At the B3LYP level, AgCu3O2 (space group #166) (at 16 GPa) shows a computed smallest direct gap of 2.264 eV. At the DFT-LDA level, BaSrHfZrO6 (space group #47) (-0.5% uniaxial strain along [001]) shows a computed smallest direct gap of 3.380 eV. According to HSE06 hybrid DFT, Cu3TeS3Cl (space group R3m) (+1.5% shear strain between [1-100] and [11-20]) has a computed smallest direct gap of 1.810 eV. According to DFT (PBEsol), Sr3ScNbO7 (space group #107) (on the lattice of Sr3GaNbO7) has a computed smallest direct gap of 0.519 eV.